Calculations on Li2CuBi (F-43m, No. 216) with DFT-PBEsol (remark: without LO-TO splitting) yield a highest-frequency Γ mode without LO–TO splitting of 332 cm^-1.